Simulation summary

With r²SCAN+U, we obtain for NbVO4 (space group C2/c) an energy of formation of -2.76 eV per atom.